With PBE0@PBE, we obtain for BaSb₂O₆ [P3̄1m] (using the SrSb₂O₆ cell parameters) a calculated direct gap E_g,dir of 5.412 eV. With HSE06@PBE, we obtain for a 2D sheet of GaSe a calculated direct gap E_g,dir of 2.891 eV. With HSE06@PBE, we obtain for KInP2O7 [C2] a calculated direct gap E_g,dir of 5.850 eV. Calculations on Tl₃SbTe₃ [R3m] with DFT (PBEsol) yield a calculated direct gap E_g,dir of 0.178 eV.